HSE06 predicts that Sc₃RhO₆ (R3̄) has a computed band gap of 3.85 eV. HSE06 gives Ba7ZrTa8O16N8 (Pm) a computed band gap of 0.00 eV. G0W0 with spin-orbit coupling predicts that BaMgO₂ (Cmcm) has a computed band gap of 5.57 eV. optB86b-vdW gives zirconium nitride fluoride (Pmmn) a computed band gap of 1.99 eV. PBEsol predicts that Hf₃Zn₃N (Fd3̄m) has a computed band gap of 0.00 eV. an optimally tuned hybrid with spin-orbit coupling predicts that Ti₃SnO₈ (Immm) has a computed band gap of 3.47 eV. r2SCAN+rVV10 predicts that Sr₂PdBe (R3m) has a computed band gap of 0.00 eV. G0W0 with spin-orbit coupling gives β-AgVO3 (Cm) a computed band gap of 2.73 eV.